Calculated properties

C₅H₆ClN₃ [P2₁/c] | r2SCAN+rVV10 | mn* at 2° to the bc-plane normal 3.0 m0 | electron effective mass along the b axis 3.1 m0 | electron effective mass along a direction 2° from [001] 7.5 m0
PdNi₂F₈ [C2/m] | r2SCAN+U | electron effective mass me* at 2° from a 3.7 m0 | electron effective mass along the b axis 4.0 m0 | electron effective mass at 2° from c* 31 m0
AgBaSb [P6̄m2] | r2SCAN+rVV10 | electron eff. mass (ab plane) 0.43 m0 | c-axis electron effective mass 2.3 m0
Mn₃Na₂Cl₈ [C2/m] | r2SCAN+U | c-axis electron effective mass 1.9 m0